DFT results

MACE-MPA-0 (machine-learned potential) gives LuScGe2O7 (space group C2) an average volume per atom of 13 Å³ per atom. PET-MAD-S 1.6 (machine-learned potential) predicts that a neutral Si monovacancy (site 2 of 4) in TaSi2C3 (space group P3m1) (pure-element reservoirs, 48-atom supercell) has a formation energy of 6.8 eV. PW91 predicts that In2GaSbAs2 (space group P3m1) has a DOS within ~0.2 eV of E_F of 0.067 states/eV per atom. LDA gives Mg2Cd2ZnHgTe6 (space group C2) a crystal density of 5.702 g/cm^3, a mean nearest-neighbour distance of 2.698 Å, a lattice parameter a of 6.330 Å, a b-axis length of 18.97 Å, a lattice parameter c of 6.332 Å and a conventional unit-cell parameter β of 90.09 °. LDA gives a (010)-oriented Ga2Al3P2As3 surface (space group Cm) (film thickness 5.9 Å) an electron affinity of 5.1 eV. r2SCAN+D3(BJ)-ATM gives HfGe2TiO8 (space group I-4) a ΔH_f of -2.7 eV/atom. PBE predicts that Ta2Ag3W3 (space group R-3m) has a ΔH_f of 0.8 eV/atom. PBEsol predicts that a (110)-oriented Mn2PdNi surface (space group P4/mmm) (film thickness 4.1 Å) has a DOS within ~0.2 eV of E_F of 0.615 states/eV per atom, a spin polarization near the Fermi level of -22.39 % and a maximum site-projected spin moment of 3.672 μB. PET-MAD-S 1.6+D3(BJ) (machine-learned potential) gives InGa2Al2As5 (space group R3m) an average volume per atom of 24 Å³ per atom. RPBE+D3 predicts that a sheet of CuSnO2 (space group P4mm) (1 layer) (remark: doubtful) has a work function Φ of 4.9 eV. PET-OMat-S (machine-learned potential) predicts that InAl2N3 (space group Cm) has a ΔH_f of -0.9 eV/atom. PBE+D3(BJ) predicts that Hf2As2BrI (space group Pmm2) has a calculated E_g of 0.0 eV. BLYP predicts that a (0001)-oriented Cu3Sn surface (space group P6_3/mmc) (film thickness 6.4 Å) has a DOS within ~0.2 eV of E_F of 0.467 states/eV per atom. PBE predicts that the (11-20) surface of Pb3C2Ge (space group P3m1) (4.0 Å film) has a mean nearest-neighbour distance of 2.321 Å, a height difference between the highest and lowest nuclei in the film of 3.357 Å and a shortest interatomic distance d_min of 2.211 Å. PBEsol predicts that Na3Hg (space group I4/mmm) has a DOS within ~0.4 eV of E_F of 0.428 states/eV per atom. PBE+D3(BJ) gives a sheet of VSeTe (space group P-3m1) (1 layer) (remark: doubtful) an ionisation energy of 5.4 eV. PBEsol gives a neutral N monovacancy (site 2 of 6) in InGa2Al3N6 (space group Cm) (36-atom supercell) (remark: doubtful) a net spin magnetic moment per cell of 0.481 μB and a maximum site-projected spin moment of 0.021 μB. PBE predicts that the (001) surface of ZrGeO4 (space group I41/a) (10.5 Å film) has an electron affinity of 3.6 eV. PBE predicts that molybdenum mononitride (space group Amm2) (with -3% equibiaxial strain applied parallel to (10-10)) has a DOS within ~0.4 eV of E_F of 0.539 states/eV per atom. HSE06 predicts that neutral antisite Zn on the Hg sublattice in ordered Hg0.5Zn0.5S (space group R3m) (28-atom supercell) has a calculated width of the largest electronic gap close to E_F of 1.442 eV and a calculated E_LUMO − E_HOMO of 1.442 eV. MACE-MPA-0 (machine-learned potential) predicts that Ga4AlSb3As2 (space group Imm2) has an average volume per atom of 27 Å³ per atom. PBEsol gives a (010)-oriented Ca2GaSb surface (space group Amm2) (film thickness 9.2 Å) a DOS within ~0.2 eV of E_F of 0.686 states/eV per atom. TPSS predicts that CuSn5O6 (space group P4mm) has a DOS within ~0.4 eV of E_F of 0.138 states/eV per atom. PBE gives Ba2AlSb (space group Amm2) (remark: doubtful: the average over energy may be far from the value at the Fermi level itself, and can even change the other way) a DOS within ~0.4 eV of E_F of 0.718 states/eV per atom.